DFT results

LAK ΔSCF on r2SCAN geometries gives the O atom (of those within 4 Å) whose 1s level changes most at an O vacancy (charge +2) in a-Ga-Zn-O (cation ratio Ga:Zn = 5:1) (remark: not checked against measurements; a learned potential made the glass; some sites include a lasting rearrangement of the glass) an intersite spread in the chemical shift of the O 1s photoelectron binding energy (1σ, 35 sites) of 0.49 eV.